DFT results

* sapphire (Al2O3), pair made of La at the Al position and Mg at the Al position (La_Al–Mg_Al), charge 0, spin 1/2, about C1 symmetry, nucleus: Al with 6 O at 1.85 to 1.97 Å, 1.86 Å from the atom with the most spin: r2SCAN on HSE06 geometries ²⁷Al quadrupolar coupling constant 2.26 MHz, net spin within the atom's Voronoi cell -0.004 electrons
* Ge [Fd-3m], ordered alloy with B on 1 of 16 Ge sites, neutral Ge15B cell of symmetry F-43m, in shear on (111) along [11-2], other stresses relaxed: RPBE (remark: not checked against measurements; earlier instabilities weren't tested) ideal shear strength τ_max (first peak of true stress vs. strain) 5.42 GPa, shear strain (engineering) at peak stress 24.5 %, change in ideal shear strength relative to the pure host 9.7 %
* C-type Y2O3, pair made of Si at the Y position and an O vacancy defect (Si_Y–Vac_O), charge -1, C1 symmetry, local vibrational mode: the highest of 2, an asymmetric O-Si-O stretch: PBEsol at r2SCAN's lattice (remark: its lab check passed, but had no case like this) harmonic vibrational wavenumber 680 cm-1
* sub-surface interstitial nitrogen below tetragonal MoSi2(110) with Mo/Si termination, least strongly bound atom of the N adlayer (5.6 nm⁻², 3 per cell), lowest-energy site at a depth of 2.15 to 4.3 Å, other adatoms remaining on the surface: rev-vdW-DF2 N local vibrational mode (LVM) frequency, lowest of three, host frozen 448 cm-1, second lowest of the three N normal-mode frequencies in a rigid host 572 cm-1, highest of the three N normal-mode frequencies in a rigid host 720 cm-1
* non-crystalline In-Zn oxide of metal composition In:Zn = 1:3, Zn atom (bonded to 4 O; 3.10 Å from the defect) at interstitial H (charge -1; as H on metal; nearest metals Zn at 1.5 Å, Zn at 1.8 Å, Zn at 2.1 Å, Zn at 2.7 Å and Zn at 3.1 Å): DFT-r2SCAN (remark: not checked against measurements; a learned potential made the glass; usually not the lowest form at this charge; without the cell's charged background, about 0.2 eV higher per unit of positive charge; with the core hole its sign may differ) initial-state chemical shift of the Zn 1s binding energy from its mean in the defect-free film -0.27 eV, Zn 1s binding energy shift without final-state effects, relative to the same atom in the absence of the defect 0.10 eV
* the aqueous cleavage of the Si-H bond of SiH-H on an edge of a ten-atom cage cut from silicon and capped with H, as on a (100) face (a cluster model of silicon) by F⁻ with NH4⁺, 3 further explicit waters, etchant at 1 mol/L, its parts already together, direct path with no adduct: ωB97M-V/SMD//B3LYP-D4 (remark: this method missed its lab check; a lower path may exist) Δ‡G at 25 °C (greatest increase from the reactants or any preceding local minimum) 96.0 kJ mol⁻¹, log10 k (Eyring, per bond, k in s⁻¹, 25 °C, 1 M preassociated etchant) -4.0
* F-covered α-cristobalite SiO2(101), 4.9 F per nm², ligand transfer F* + ZrCl4 → Cl* + ZrFCl3, which hands Cl to a top Si atom (originally bonded to 3 O and 1 F), lateral cell area of 1.63 nm²: r2SCAN+rVV10 transition-state Bader charge of the reacting Si atom 3.31 e, transition-state Bader charge of the reacting F atom -0.84 e, transition-state Bader charge of the reacting Zr atom 2.45 e, transition-state Bader charge of the reacting Cl atom -0.71 e
* unmodified HfO2(001) in the monoclinic phase, ordered monolayer of the thiol C7H8S (R-SH → RS* + H*, R = benzyl, H* on a surface anion), areal density 2.53 nm⁻², 2-molecule supercell: rev-vdW-DF2 (remark: this kind of calculation missed its lab check; includes a rearrangement of the surface) monolayer thickness (top atom of the uncoated surface to top atom of the molecules, excluding H) 4.4 Å
* amorphous InGaZnO_x (In/Ga/Zn molar ratio 3/2/1), In atom (neighbours O at 2.07, 2.08, 2.15 and 2.26 Å; nearest metal Ga at 2.93 Å; 2.93 Å from the defect) at an O vacancy holding one H (charge 0; as H on metal; the missing O was bonded to 4 In; nearest metals In at 2.1 Å, In at 2.1 Å, In at 2.1 Å, In at 2.6 Å and In at 2.9 Å): LAK on r2SCAN geometries (remark: a learned potential made the glass; it may ionize in a larger cell; this form is never the stable one in HSE06) spin-up minus spin-down s-electron count in the atomic PAW sphere 0.065 electrons, p-orbital spin population in the atom's PAW sphere 0.078 electrons, d spin density integrated over the atom's PAW sphere 0.011 electrons
* WO3 [P21/c], interstitial Ni, with the pure elements as reservoirs: DFT-HSE06 (remark: a lower state may be missing; not converged with the cell's size; a hybrid suits this metal reservoir poorly; not checked against measurements) formation energy E_f of the defect with charge 0 for a Fermi level at the top of the valence band -0.52 eV
* silyl-transfer reaction WBr5 + SiHCl3 → W(SiCl3)Br4 + HBr in the gas phase: PBE0-D3(BJ)//ωB97X-D3(BJ) (remark: not checked against measurements; strong spin-orbit coupling is left out) reaction enthalpy ΔHr (298 K) 69.0 kJ mol⁻¹
* oxidative-addition intermediate in the homogeneous gas reaction between W(CO)5 and PH3 that produces WH(PH2)(CO)5, 2S+1 = 1, both reactant-side and product-side bonds present: ωB97X-D3(BJ) length of the P–H bond that is cleaved in the reaction 1.50 Å, Mayer bond order of the P–H bond broken in the reaction 0.69, W-P bond distance (bond that forms during the reaction) 2.72 Å, Mayer bond order of the new W–P bond made by the reaction 0.41, W-H bond distance (bond that forms during the reaction) 1.95 Å, Mayer bond order of the new W–H bond made by the reaction 0.24